Computed values

Crystal, Space group, Theory, "Energy of mixing ΔE_mix (reference states: ScRh4In3 and ScPt4In3, both in space group R-3m) [meV/atom]"
In3 Pt2 Rh2 Sc1, Cm, PET-OMat-S (machine-learned potential), 5.499